Calculated properties

transition state for the gas-phase ligand-exchange reaction TiCl4 + Al(C2H5)3 → Ti(C2H5)Cl3 + Al(C2H5)2Cl, step 2 of 2 along the singlet reaction coordinate | ωB97X-D3(BJ) | Ti-Cl distance (bond that the reaction breaks) 2.78 Å | Ti-Cl Mayer bond order (bond that the reaction breaks) 0.33 | Al-C distance (bond that the reaction breaks) 2.94 Å | Al-C Mayer bond order (bond that the reaction breaks) 0.06 | Ti-C distance (bond that the reaction forms) 2.07 Å | Ti-C Mayer bond order (bond that the reaction forms) 1.06
As2Se3 (C2/m), Na on As's site, on the 4i site with 3 Se neighbours at a mean 2.47 Å | r2SCAN+rVV10 | Bader charge of the Na atom (defect charge 0) 0.85 e | Bader charge of the Na atom (defect charge -2) 0.84 e
the gas-phase reaction Si(NMe2)(OH)3 → Si(OH)3 + NMe2 | a collision-limit estimate on ωB97M(2)//PBE0-D3(BJ) (remark: not checked against measurements) | log10 of an upper bound on the high-pressure rate constant in s⁻¹ (200 °C) -27.8 | log10 of an upper bound on the high-pressure rate constant in s⁻¹ (300 °C) -19.6 | log10 of an upper bound on the high-pressure rate constant in s⁻¹ (400 °C) -13.7
gas-phase ligand-exchange reaction Si(OCH3)4 + BH3 → SiH(OCH3)3 + BH2OCH3 | transition-state theory with Eckart tunneling on PBE0-D3(BJ)//ωB97X-D3(BJ) (remark: not checked against measurements; overstated, as the saddle lies below the reactants) | log10 of the rate constant in cm³ molecule⁻¹ s⁻¹ (100 °C, high-pressure limit) -14.3 | log10 of the rate constant in cm³ molecule⁻¹ s⁻¹ (200 °C, high-pressure limit) -14.2 | log10 of the rate constant in cm³ molecule⁻¹ s⁻¹ (300 °C, high-pressure limit) -14.1 | log10 of the rate constant in cm³ molecule⁻¹ s⁻¹ (400 °C, high-pressure limit) -14.0